r2SCAN + T-matrix and Boltzmann transport run on 4H-SiC (space group P63mc), B on Si's site, 4H polytype, hexagonal (h) Si site, charge -1, no free-carrier scattering, 1e20 defects/cm³ (remark: this method missed its lab check on dopants that give free carriers; the defect's scattering is probably a little low) finished: mean phonon-defect scattering rate (2 THz) = 0.034 ns⁻¹, mean phonon-defect scattering rate (3 THz) = 0.16 ns⁻¹, mean phonon-defect scattering rate (4 THz) = 0.49 ns⁻¹, mean phonon-defect scattering rate (6 THz) = 2.4 ns⁻¹, mean phonon-defect scattering rate (8 THz) = 11 ns⁻¹, mean phonon-defect scattering rate (12 THz) = 75 ns⁻¹